With r2SCAN+rVV10 shifted to the HSE06 gap, we obtain for RbRaVS4 (space group P2_1/m) a computed energy difference ΔE (absorption onset minus band gap) of 0.15 eV, an E_onset (direct absorption, α = 10/μm) of 2.93 eV, an α_dir(589 nm) of 0.00 per μm and a photovoltaic efficiency limit of a 0.5 μm film from direct optical transitions of 8.1 %. Calculations on SrPtSb (space group P-6m2) with r2SCAN+rVV10 yield an electron occupation of the 5d subshell per platinum atom of 9.3, an occupied Pt 5d band centre relative to EF of -2.91 eV, an electron occupation of the 5s subshell per antimony atom of 1.7, an occupied Sb 5s band centre relative to EF of -9.60 eV, an electron occupation of the 5p subshell per antimony atom of 4.0 and an occupied Sb 5p band centre relative to EF of -2.80 eV.